AlN(10-10) (clean surface), Hf atom (in C9H24HfN3; bonded to 3 N, and to 2 N of the surface) of reacted Hf(NEtMe)4 (split into C9H24HfN3 (on Al and N) and C3H8N (on Al)), 0.59 nm⁻² coverage
functional: r2SCAN on r2SCAN+rVV10 geometries
remark: other products may be lower
Bader charge of Hf (ground state): 2.35 e
Bader charge of Hf (with the core hole, counting its charge): 2.26 e
adsorbate's gain of Bader electrons with the core hole (which overstates the charge transfer): 0.47

pristine (001) facet of m-HfO₂, surface Hf atom (bonded to 6 O; 0.9 Å below the adsorbate-free surface's top heavy atom) beside reacted BF3 (split into BF2 (on Hf and O) and F (on Hf)), 0.95 nm⁻² coverage
functional: r2SCAN on r2SCAN+rVV10 geometries
remark: the surface is metastable, as it has a lower form; other products may be lower
Bader charge of Hf (ground state): 2.61 e
Bader charge of Hf (with the core hole, counting its charge): 2.75 e

molybdenum monophosphide (MoP) (space group P-6m2, no. 187), Hf diffusing by the vacancy mechanism, substituting for Mo, as a complex with a vacant Mo site
functional: r2SCAN
remark: a structure wasn't relaxed in its final electronic state
Bader charge of Hf (in the lowest state): 1.66 e
magnetic moment of Hf (in the lowest state): 0 μB
relaxation volume (in the lowest state): 4.0 Å³
shortest Hf-P distance (in the lowest state): 2.52 Å
shortest Hf-Mo distance (in the lowest state): 3.20 Å

clean (110) surface of tungsten, Hf atom (bonded to 4 N) of intact adsorbed Hf(NEtMe)4, 0.67 nm⁻² coverage
functional: r2SCAN on r2SCAN+rVV10 geometries
Bader charge of Hf (ground state): 2.15 e
Bader charge of Hf (with the core hole, counting its charge): 1.86 e
adsorbate's gain of Bader electrons with the core hole (which overstates the charge transfer): 1.05